Calculated properties

* Mg$_3$Pd$_4$Al [I4/mmm]: PET-MAD-S 1.6 (machine-learned potential) (remark: without LO-TO splitting) highest Γ-point phonon frequency 316 cm^-1
* Rb3KIn4Sb4H4 [R3m]: HSE06 formation energy per atom -0.34 eV per atom
* NaNbSe$_2$ [P$\bar{6}$m2]: HISS+SOC (remark: doubtful) hole effective mass (harmonic mean over directions) 0.389 m_e
* InAl$_5$P$_2$As$_4$ [P3m1], ε$_{biax}$ = -1.5% in the (0001) plane: HSE06 calculated direct gap E$_g$,dir 2.041 eV, median of the optical transition energies 5.471 eV, E$_{strain}$ 5.950 meV atom⁻¹, mean in-plane normal stress in the tension-positive convention -2.743 GPa